Relaxed structures from a DFT study of C on Si's site near the interface of nitrided SiO2 on the polar faces of 4H-SiC

They can include metastable forms and reference structures, such as a clean host or a free molecule. Learned potentials proposed many of the starting structures, and made any amorphous part.

A periodic cell (C167H6N26O124Si243, charge -1, net moment 1 μB), relaxed in HSE06:
566
Lattice="10.6704 11.089 0 -11.524 11.089 0 -0.4669 -0.38 26.8402" pbc="T T T"
C -3.541 11.741 0.592
C 7.564 11.759 0.571
C 3.261 7.279 0.713
C 0.19 7.931 0.704
C -9.49 13.142 0.747
C 1.6 13.142 0.736
C 2.832 18.411 0.741
C -0.959 2.881 0.84
C -4.776 6.517 0.778
N 8.087 8.677 0.819
C -1.408 14.014 0.81
C 0.809 16.142 0.846
C -5.26 17.539 0.756
C 1.201 5.043 0.898
N -2.722 8.771 0.93
N -5.671 9.565 0.926
N 5.328 9.572 0.896
N -0.56 10.961 0.933
N -1.855 5.801 1.042
N 2.423 10.245 0.976
N -8.553 10.312 1.01
N -6.493 12.478 0.974
N 4.575 12.465 0.956
N -4.431 14.686 0.994
N 6.67 14.688 1.005
N -7.355 15.351 1.005
N 3.771 15.377 1.002
N -2.33 16.926 0.979
Si -0.596 17.521 1.082
Si 7.079 9.921 1.235
C -0.204 19.548 1.228
N -0.89 21.927 1.153
Si 5.016 7.846 1.282
Si -6.076 7.861 1.337
Si -1.052 9.279 1.328
Si -3.98 9.991 1.317
Si -1.797 12.217 1.34
Si -3.055 7.062 1.431
Si 1.98 8.544 1.351
Si -9.028 8.663 1.45
Si -6.894 10.788 1.429
Si 4.116 10.751 1.391
Si -9.859 11.428 1.442
Si 1.141 11.412 1.392
Si 9.289 12.151 1.388
Si -4.82 12.999 1.384
Si 6.257 12.971 1.374
Si -7.756 13.674 1.404
Si 3.331 13.679 1.385
Si 0.33 14.442 1.424
Si -2.743 15.267 1.423
Si -5.699 15.846 1.447
Si 2.502 16.608 1.444
Si -3.549 18.185 1.356
Si 0.763 3.317 1.46
Si -2.325 4.108 1.465
Si 2.936 5.509 1.45
Si -0.168 6.238 1.495
Si 5.414 15.86 1.463
C -0.969 20.624 1.751
C -6.089 7.781 3.243
C 4.993 7.775 3.208
C 1.989 8.497 3.249
C -0.967 9.237 3.237
C -3.953 10.026 3.233
C 7.117 10.039 3.202
C -1.837 12.225 3.239
C -0.53 17.428 3.192
C -1.387 20.426 3.176
C 0.753 3.334 3.324
C -2.263 4.087 3.329
C 2.884 5.565 3.317
C -0.119 6.285 3.344
C -3.114 7.053 3.305
C -6.916 10.749 3.312
C 4.13 10.742 3.278
C -9.898 11.493 3.317
C 1.147 11.475 3.277
C 9.255 12.237 3.266
C 6.282 12.947 3.266
C -4.793 12.953 3.274
C -7.795 13.686 3.297
C 3.284 13.687 3.279
C 0.318 14.436 3.292
C -2.684 15.193 3.295
C -5.663 15.92 3.317
C 5.432 15.922 3.327
C 2.459 16.666 3.309
C -3.543 18.155 3.268
C 1.629 19.628 3.321
Si 6.71 8.303 3.847
Si -1.813 18.636 3.815
Si 0.311 1.612 3.921
Si 2.464 3.834 3.936
Si -0.547 4.561 3.945
Si -3.539 5.329 3.942
Si 4.592 6.07 3.911
Si 1.594 6.789 3.924
Si -1.403 7.538 3.925
Si -4.385 8.298 3.894
Si -7.342 9.024 3.932
Si 3.714 9.007 3.871
Si 0.726 9.743 3.891
Si -2.246 10.492 3.872
Si 8.806 10.514 3.858
Si -5.216 11.244 3.92
Si 5.846 11.227 3.89
Si -8.196 11.977 3.947
Si 2.857 11.967 3.909
Si -0.126 12.713 3.893
Si 7.972 13.449 3.917
Si -3.098 13.466 3.898
Si -6.078 14.191 3.918
Si 4.998 14.181 3.912
Si 2.022 14.931 3.913
Si -0.964 15.715 3.858
Si -3.952 16.439 3.91
Si 4.156 17.157 3.924
Si 1.149 17.892 3.882
Si 0.355 20.863 3.943
C -1.825 18.654 5.743
C 0.306 1.614 5.806
C 2.454 3.839 5.818
C -0.545 4.572 5.822
C -3.536 5.329 5.822
C 4.584 6.069 5.802
C 1.591 6.795 5.814
C -1.405 7.541 5.811
C -4.391 8.287 5.798
C 6.694 8.29 5.769
C -7.362 9.018 5.823
C 3.712 9.009 5.782
C 0.731 9.742 5.788
C -2.251 10.487 5.775
C 8.837 10.486 5.763
C -5.229 11.238 5.815
C 5.846 11.234 5.795
C -8.215 11.972 5.83
C 2.862 11.971 5.802
C -0.124 12.71 5.786
C 7.985 13.445 5.806
C -3.1 13.454 5.793
C -6.081 14.191 5.807
C 5.007 14.189 5.801
C 2.023 14.934 5.799
C -0.967 15.687 5.769
C -3.96 16.425 5.799
C 4.158 17.161 5.81
C 1.165 17.893 5.79
C 0.309 20.841 5.812
Si 0.742 3.342 6.423
Si -2.262 4.088 6.419
Si 2.884 5.571 6.422
Si -0.123 6.308 6.42
Si -3.111 7.052 6.433
Si -6.09 7.787 6.441
Si 5.001 7.791 6.415
Si 2.013 8.519 6.427
Si -0.973 9.263 6.422
Si -3.955 10.004 6.424
Si 7.126 10.001 6.404
Si -6.935 10.741 6.445
Si 4.141 10.735 6.415
Si -9.93 11.475 6.423
Si 1.155 11.47 6.401
Si -1.827 12.211 6.397
Si 9.264 12.202 6.403
Si -4.801 12.963 6.428
Si 6.277 12.952 6.424
Si -7.782 13.702 6.43
Si 3.299 13.698 6.412
Si 0.306 14.446 6.391
Si -2.677 15.194 6.388
Si -5.659 15.925 6.42
Si 5.426 15.917 6.429
Si 2.447 16.663 6.409
Si -0.553 17.415 6.38
Si -3.534 18.155 6.388
Si 1.594 19.604 6.431
Si -1.408 20.352 6.407
C -1.405 1.109 8.281
C 0.741 3.343 8.304
C -2.267 4.094 8.29
C -5.246 4.826 8.318
C 2.884 5.57 8.302
C -0.129 6.314 8.296
C -3.11 7.048 8.325
C -6.096 7.781 8.328
C 4.996 7.785 8.31
C -9.085 8.518 8.329
C 2.009 8.517 8.327
C -0.973 9.265 8.315
C -3.963 9.999 8.317
C 7.128 10.001 8.302
C -6.947 10.736 8.335
C 4.14 10.733 8.315
C -9.933 11.462 8.297
C 1.158 11.461 8.282
C -1.83 12.2 8.278
C -4.809 12.961 8.317
C 6.28 12.957 8.314
C -7.782 13.703 8.306
C 3.307 13.7 8.292
C 0.309 14.438 8.281
C -2.688 15.19 8.269
C -5.669 15.92 8.312
C 2.453 16.66 8.292
C -0.559 17.412 8.27
C -3.534 18.145 8.296
C -1.402 20.356 8.304
Si -1.001 2.842 8.869
Si -3.965 3.597 8.939
Si 1.17 5.103 8.893
Si -1.824 5.808 8.939
Si -2.679 8.776 8.947
Si 8.415 8.778 8.931
Si 5.422 9.501 8.943
Si -11.637 10.988 8.935
Si -0.54 10.991 8.935
Si -3.53 11.726 8.938
Si 7.56 11.722 8.933
Si -6.517 12.466 8.949
Si 4.57 12.461 8.938
Si -9.481 13.176 8.896
Si 1.608 13.177 8.878
Si -1.428 13.938 8.856
Si -4.383 14.694 8.93
Si 3.718 15.423 8.945
Si 0.736 16.196 8.875
Si -2.251 16.905 8.916
Si -5.243 17.646 8.933
Si -0.132 19.117 8.944
Si -4.819 6.548 8.952
Si -7.805 7.283 8.959
Si 3.294 7.287 8.956
Si 0.297 8.027 8.955
Si -5.669 9.499 8.958
Si -8.66 10.241 8.961
Si 2.431 10.242 8.953
Si -7.371 15.427 8.951
C -1.01 2.839 10.717
C 1.619 13.162 10.741
C -1.437 13.93 10.707
C 0.74 16.204 10.739
C -3.957 3.601 10.833
C 1.169 5.113 10.754
C -1.822 5.804 10.839
C -4.818 6.547 10.846
C -2.679 8.783 10.838
C 5.415 9.489 10.844
C -11.63 10.997 10.84
C -0.534 10.997 10.84
C -3.532 11.727 10.834
C 7.563 11.727 10.831
C -6.527 12.462 10.841
C 4.566 12.459 10.833
C -9.474 13.162 10.754
C -4.381 14.694 10.827
C -2.249 16.897 10.823
C -5.244 17.641 10.833
C -3.107 19.874 10.827
C -7.814 7.274 10.864
C 3.282 7.276 10.864
C 0.282 8.022 10.863
C -5.679 9.487 10.855
C -8.67 10.234 10.87
C 2.423 10.234 10.865
C -7.373 15.425 10.86
C 3.721 15.422 10.855
C -0.145 19.112 10.854
Si 0.735 3.34 11.142
Si 0.306 14.431 11.132
Si -1.387 1.147 11.434
Si -2.23 4.066 11.438
Si -3.104 7.051 11.437
Si 7.12 10.004 11.447
Si -1.812 12.24 11.432
Si -4.819 12.97 11.438
Si 6.273 12.965 11.437
Si -2.654 15.16 11.428
Si -3.53 18.143 11.425
Si -5.232 4.824 11.479
Si 2.847 5.547 11.489
Si -0.118 6.281 11.49
Si -6.109 7.753 11.495
Si 4.989 7.756 11.489
Si -9.111 8.499 11.482
Si 1.986 8.5 11.485
Si -0.977 9.286 11.475
Si -3.974 10.005 11.455
Si -6.954 10.731 11.462
Si 4.14 10.73 11.457
Si -9.932 11.489 11.502
Si 1.164 11.49 11.497
Si -7.816 13.696 11.462
Si 3.277 13.694 11.455
Si -5.654 15.918 11.473
Si 2.418 16.634 11.483
Si -0.547 17.371 11.476
Si -1.405 20.375 11.468
C 0.733 3.333 12.866
C 0.308 14.422 12.856
C -1.37 1.174 13.333
C -3.098 7.061 13.3
C -3.986 10.013 13.34
C 7.109 10.012 13.333
C 4.135 10.713 13.348
C -1.796 12.266 13.331
C -4.838 12.979 13.307
C 6.256 12.975 13.306
C -2.619 15.143 13.348
C -3.523 18.152 13.289
C -2.194 4.051 13.356
C -5.193 4.832 13.394
C 2.822 5.506 13.425
C -0.128 6.255 13.443
C -6.129 7.722 13.417
C 4.968 7.723 13.413
C -9.13 8.487 13.366
C 1.966 8.488 13.371
C -0.986 9.317 13.384
C -6.96 10.715 13.351
C -7.837 13.706 13.369
C 3.259 13.704 13.364
C -5.617 15.924 13.39
C 2.396 16.593 13.42
C -0.555 17.344 13.43
C -1.412 20.406 13.378
C -9.933 11.51 13.489
C 1.163 11.51 13.486
Si 0.358 1.844 13.887
Si -2.692 2.359 13.922
Si 2.21 3.74 13.88
Si -0.374 4.385 13.894
Si -3.433 5.333 13.919
Si -7.414 8.985 13.924
Si 3.682 8.984 13.926
Si -2.294 10.561 13.941
Si 8.801 10.557 13.937
Si -5.268 11.255 13.94
Si 5.826 11.252 13.937
Si -0.068 12.935 13.882
Si -3.116 13.452 13.921
Si 1.783 14.829 13.873
Si -0.8 15.476 13.884
Si -3.857 16.426 13.911
Si -1.845 18.676 13.943
Si 4.549 5.961 14.05
Si -1.42 7.586 13.952
Si -4.397 8.267 13.966
Si 6.701 8.266 13.96
Si -8.19 11.981 14
Si 2.905 11.98 13.996
Si -6.103 14.219 13.984
Si 4.992 14.216 13.985
Si -6.548 5.96 14.054
Si 1.566 6.737 14.082
Si -10.379 9.746 14.06
Si 0.716 9.748 14.063
Si 1.138 17.823 14.069
C 0.734 3.302 15.178
C 0.308 14.394 15.17
H -4.383 8.264 15.447
H 6.719 8.262 15.44
O -3.138 5.456 15.53
O -7.613 8.941 15.545
O 3.48 8.942 15.549
O -3.562 16.551 15.522
O -2.713 2.189 15.561
O -2.548 10.747 15.575
O 8.544 10.74 15.571
O -7.887 12.058 15.623
O 3.208 12.058 15.62
O -3.137 13.283 15.561
O 4.529 5.661 15.688
N -1.594 7.78 15.664
N -5.224 11.504 15.681
N 5.868 11.5 15.68
N -6.156 14.188 15.744
N 4.94 14.187 15.747
O 4.112 16.752 15.694
N -2.014 18.873 15.655
N 0.729 9.432 15.808
N 1.201 17.885 15.846
N 0.312 20.517 15.805
N 1.629 6.803 15.864
Si -3.605 11.849 16.187
Si 7.488 11.842 16.183
H 0.719 3.274 16.266
Si -8.969 8.434 16.274
Si 2.123 8.447 16.286
Si -6.47 12.553 16.283
Si 4.622 12.551 16.284
H 0.292 14.366 16.257
Si -2.107 6.323 16.423
Si -2.531 17.418 16.414
O -0.736 5.45 16.691
Si -0.622 8.778 16.689
Si -6.522 15.574 16.723
Si 4.579 15.573 16.731
O -1.166 16.537 16.68
Si -1.041 19.866 16.686
Si 0.606 6.263 17.177
Si 0.182 17.346 17.16
O -4.971 5.158 17.698
O -2.875 6.762 17.745
O 0.024 7.688 17.717
O -5.398 16.259 17.671
O -3.302 17.872 17.729
O -0.401 18.769 17.708
O -8.518 8.413 17.802
O 2.564 8.467 17.817
O -1.331 9.69 17.82
O 7.477 11.946 17.762
O -3.618 11.951 17.767
O -7.593 15.006 17.846
O 3.498 15.006 17.844
O -1.73 20.792 17.816
O -6.62 12.595 17.899
O 4.466 12.595 17.9
Si -4.222 6.333 18.51
Si -4.637 17.411 18.499
O 1.14 5.657 18.607
O 0.732 16.735 18.58
O 5.971 7.64 18.706
O -5.15 7.652 18.664
O 0.268 0.665 18.849
O -0.132 11.72 18.815
Si -7.522 13.657 18.757
Si 3.566 13.659 18.759
O -9.005 13.057 18.961
O 2.084 13.064 18.977
Si -1.082 10.462 19.212
Si -1.514 21.559 19.216
Si -8.645 8.837 19.337
O -5.061 10.308 19.306
O 6.019 10.313 19.297
Si 7.184 11.446 19.259
Si -3.904 11.451 19.267
Si 2.463 8.85 19.367
O -9.048 10.4 19.353
O 2.086 10.42 19.439
Si -9.805 11.815 19.571
Si 1.288 11.821 19.591
Si -5.572 8.811 19.715
Si 5.537 8.813 19.736
O -2.518 10.835 19.773
O 8.559 10.805 19.764
O -3.664 5.796 19.919
O -4.061 16.795 19.863
Si 0.666 6.369 20.029
O 3.948 8.738 19.975
O -7.162 8.766 19.96
Si 0.262 17.432 20.01
O -0.972 6.202 20.125
O 1.424 7.824 20.084
O -4.121 12.784 20.145
O 6.98 12.787 20.131
O -1.371 17.233 20.117
O 0.99 18.905 20.066
O -6.9 13.842 20.227
O 4.188 13.852 20.227
O -0.38 9.806 20.555
O -0.814 20.904 20.561
Si -2.306 5.489 20.746
Si -2.721 16.542 20.733
O -2.182 3.86 20.83
O -2.595 14.918 20.897
O -4.896 8.396 21.112
O 6.225 8.451 21.14
O -10.086 11.931 21.173
O 0.937 11.965 21.179
Si -3.19 2.683 21.325
O 1.163 5.653 21.398
Si -3.615 13.74 21.364
O 0.807 16.723 21.361
Si 4.701 13.677 21.748
Si -10.9 10.673 21.831
Si 0.187 10.666 21.836
Si -6.403 13.661 21.753
O -4.984 14.428 21.908
O 6.114 14.46 21.873
O -3.516 10.344 22.135
O -2.558 6.065 22.224
O 7.619 10.397 22.169
O -6.084 12.129 22.188
O 5.03 12.147 22.179
O -3.033 17.208 22.151
O -2.474 1.824 22.495
Si -4.522 9.139 22.479
Si 6.617 9.187 22.508
O -2.915 12.841 22.518
O -7.553 14.167 22.748
O -0.577 0.082 22.759
O -9.883 9.89 22.816
O 1.263 9.92 22.788
O -1.034 11.07 22.786
O 3.571 14.176 22.768
Si 1.266 5.74 23.005
Si -2.595 11.329 23.012
Si 8.536 11.413 23.011
Si 0.823 16.805 22.975
O -5.826 9.746 23.201
O 5.329 9.796 23.254
O -3.805 8.09 23.427
O 7.328 8.123 23.438
Si -3.852 17.649 23.45
O 1.804 4.313 23.502
Si -3.394 6.545 23.5
O 2.314 6.869 23.469
Si -6.273 11.253 23.535
O 1.413 15.411 23.498
O 1.79 17.981 23.506
Si 4.871 11.305 23.554
O -5.2 16.772 23.631
O -0.615 17.046 23.637
O -4.722 5.644 23.706
O -0.116 6.068 23.764
O -7.838 11.268 23.84
O 3.308 11.281 23.871
Si 3.159 3.628 24.021
Si 2.744 14.708 24.039
Si -9.097 10.333 24.168
Si 2.046 10.333 24.155
O -6.577 7.264 24.628
O -2.968 10.952 24.56
O 8.204 11.097 24.575
O 4.559 7.289 24.689
O -2.936 17.499 24.734
O 4.146 4.664 24.757
Si -5.846 5.833 24.842
Si 5.259 5.833 24.827
O -2.476 6.495 24.807
Si -8.163 7.497 24.808
Si 2.969 7.486 24.803
O -5.436 11.799 24.824
O 5.726 11.925 24.8
O 3.74 15.728 24.802
O -8.556 9.038 24.935
O 2.555 9.02 24.909
Si -1.503 16.862 24.988
Si -0.991 6.016 25.126
O -8.89 13.598 25.066
O 2.179 13.591 25.059
O -0.051 2.142 25.249
O -10.024 11.202 25.157
O 1.115 11.17 25.156
O -0.516 13.078 25.248
O -1.715 15.288 25.217
O -2.822 2.339 25.383
O -3.307 13.268 25.381
O -1.132 4.44 25.515
Si -3.969 11.792 25.545
Si 7.184 11.922 25.547
Si 1.426 1.635 25.708
Si 0.991 12.685 25.708
Si -1.845 13.825 25.815
Si -1.365 2.877 25.866
O 2.509 6.695 26.147
O -0.328 7.12 26.15
O -5.037 5.901 26.23
O -5.468 16.892 26.212
O 2.102 17.829 26.183
O -0.864 17.56 26.266
H 0.777 4.67 26.65
H 0.464 15.694 26.601
